the reaction SiH3CH3* → SiH2CH3* + H* on Si-terminated NbSi2(10-12) precovered with 6.5 Br per nm², 1.53 nm² cell; harmonic transition-state theory on RPBE//rev-vdW-DF2 (remark: the surface itself rearranges); log10 of the backward rate constant in s⁻¹ (300 °C, per site at unit coverages): 7.7; log10 of the reaction probability per collision from the gas (300 °C, if the layer doesn't block it): -15.9
SrZrO₃–BaZrO₃ perovskite superlattice with (111) orientation, 3 and 1 cation planes in turn, stress-free, space group P21; r2SCAN+rVV10 (remark: not checked against measurements); theoretical band gap: 4.2 eV
normal Ge-Ge bond near the interface between nitrided GeO₂ and Ge(001), 1.1 Å into the Ge from interface 2, total charge 0, reaction: among the atoms of Ge-Ge + NH3, a step that breaks Ge-N, Ge-Ge and N-H and forms Ge-H, Ge-H, Ge-O and Ge-N; DFT-HSE06 (remark: one path at one site in one model; an end point may not be fully relaxed; the path dips below its start; not checked against measurements); energy of the initial state relative to the neutral site alone and NH3 in the gas: 0.78 eV
H interstitial in 2:3:1 (In:Ga:Zn) amorphous In-Ga-Zn oxide, 174-atom sample no. 3, Fermi level at the conduction band minimum, against ½H2; DFT-r2SCAN (remark: a learned potential made the glass; the activation energy is too high, to judge by measurements); lowest formation energy plus long-range migration barrier (charge +1): 0.26 eV
MoN (molybdenum mononitride) (#62), vacancy-mediated migration of tin, on Mo's site, paired with a vacancy of Mo, axes b < c < a; RPBE on r2SCAN geometries (remark: not checked against measurements; the perfect host can distort, which makes this less sure; a structure wasn't relaxed in its final electronic state; activation energies built on it missed their lab check); migration barrier (along [010]): 2.82 eV; upper bound on the migration barrier (within the (100) plane): 3.34 eV; upper bound on the migration barrier (in all three dimensions): 3.56 eV; top of the highest hop in which the guest moves (above the lowest guest-vacancy pair): 0.46 eV
RhSi (rhodium silicide) (#62), vacancy-mediated migration of silver, on Si's site, paired with a vacancy of Si, axes b < a < c; DFT-r2SCAN (remark: not checked against measurements); solute-vacancy binding energy (positive if they attract): 0.54 eV
zinc-blende InP (F-43m), S on P's site next to a vacancy of In, in its lowest form at each charge; DFT-HSE06; lowest principal value of the elastic dipole (positive if it expands the crystal) (charge -2, Fermi level at the valence band top): -8.2 eV; middle principal value of the elastic dipole (positive if it expands the crystal) (charge -2, Fermi level at the valence band top): -8.2 eV; highest principal value of the elastic dipole (positive if it expands the crystal) (charge -2, Fermi level at the valence band top): -6.7 eV
single hydrogen atom on the (110) face of silver; r2SCAN+rVV10 (remark: not checked against measurements); adsorption energy from the free atom (negative if bound): -2.163 eV